r2SCAN run on CaAu2Al (space group R-3m) finished: wavelength (dip in reflectance) = 420 nm, reflectance (dip in reflectance) = 34 %